DFT results

huntite-type SmAl3(BO3)4 | r2SCAN | E_f -3.08 eV per atom